| Formula | Space group | System | Functional | Remark | Result |
|---|---|---|---|---|---|
| NbAs | I41md | +2% biaxial strain in the (001) plane | WC | - | energy difference ΔE with respect to the unstrained lattice 13.26 meV atom⁻¹; average in-plane stress (tensile positive) 5.878 GPa |
| Ca2FeMoO6 double perovskite | - | under biaxial strain of +1.5% in the (010) plane | PET-MAD-S 1.6 (machine-learned potential) | - | energy difference ΔE with respect to the unstrained lattice 4.592 meV atom⁻¹; average in-plane stress (tensile positive) 4.422 GPa |
| In$_3$PSb$_2$ | No. 119 | biaxially strained by +1.5% in the (001) plane, cell otherwise fixed | PET-MAD-S 1.6 (machine-learned potential) | - | energy difference ΔE with respect to the unstrained lattice 4.664 meV atom⁻¹; average in-plane stress (tensile positive) 1.527 GPa |
| ordered TiGa$_{0.25}$Al$_{0.75}$ | No. 47 | (010) biaxial strain, ε = +1.5% | PBE | doubtful | energy difference ΔE with respect to the unstrained lattice 5.105 meV atom⁻¹ |
| ordered Zr$_{0.5}$Ti$_{0.5}$O$_2$ | No. 4 | uniaxial [010] strain of -1.5% | PET-OMat-S (machine-learned potential) | - | energy difference ΔE with respect to the unstrained lattice 1.889 meV atom⁻¹; uniaxial stress (tension positive) -3.677 GPa |
| Al$_5$GaP$_6$ | No. 157 | (0001) biaxial strain, ε = -1.6% | PBE | - | energy difference ΔE with respect to the unstrained lattice 6.359 meV atom⁻¹; average in-plane stress (tensile positive) -3.117 GPa |
| GeSb$_2$S$_4$ | - | 2D slab, +1% equibiaxial in-plane strain | PBEsol | - | energy difference ΔE with respect to the unstrained lattice 1.222 meV atom⁻¹ |
| SrCaZrTiO$_6$ | No. 85 | uniaxial [110] strain of +2.4% | PBE | - | energy difference ΔE with respect to the unstrained lattice 4.951 meV atom⁻¹; uniaxial stress (tension positive) 5.257 GPa |
| Cd2STe | P3m1 | +1% biaxial strain in the (0001) plane | r²SCAN | - | energy difference ΔE with respect to the unstrained lattice 1.483 meV atom⁻¹; average in-plane stress (tensile positive) 0.777 GPa |
| Ga$_4$ScAlN$_6$ | No. 8 | uniaxial [001] strain of -2.4% | PET-MAD-S 1.6 (machine-learned potential) | - | energy difference ΔE with respect to the unstrained lattice 4.785 meV atom⁻¹; uniaxial stress (tension positive) -5.345 GPa |
| W3MoS7Se | P3m1 | +2% biaxial strain in the (0001) plane, other dimensions held | PBE+D3(BJ) | - | energy difference ΔE with respect to the unstrained lattice 12.38 meV atom⁻¹; average in-plane stress (tensile positive) 5.386 GPa |
| Ta$_3$CN$_2$ | No. 44 | strained +1.12% in shear between [001] and [100] | PET-MAD-S 1.6 (machine-learned potential) | - | energy difference ΔE with respect to the unstrained lattice 0.902 meV atom⁻¹; shear stress 2.072 GPa |
| Al$_5$BN$_6$ | No. 146 | uniaxial [0001] strain of -1.2% | PET-MAD-S 1.6+D3(BJ) (machine-learned potential) | - | energy difference ΔE with respect to the unstrained lattice 1.363 meV atom⁻¹; uniaxial stress (tension positive) -3.773 GPa |
| ordered Si$_{0.5}$Ge$_{0.25}$Sn$_{0.25}$ | No. 187 | (0001) biaxial strain, ε = +1.2% | GFN1-xTB (tight binding) | - | energy difference ΔE with respect to the unstrained lattice 2.686 meV atom⁻¹; average in-plane stress (tensile positive) 1.473 GPa |
| GaAl$_2$Sb$_3$ | No. 156 | biaxially strained by +2.4% in the (10$\bar{1}$0) plane, cell otherwise fixed | r2SCAN+D3(BJ)-ATM+SOC | - | energy difference ΔE with respect to the unstrained lattice 13.60 meV atom⁻¹; average in-plane stress (tensile positive) 2.977 GPa |
| barium indium niobate (Ba$_2$InNbO$_6$) | No. 123 | (001) biaxial strain, ε = -0.5% | PBE | - | energy difference ΔE with respect to the unstrained lattice 0.823 meV atom⁻¹; average in-plane stress (tensile positive) -1.500 GPa |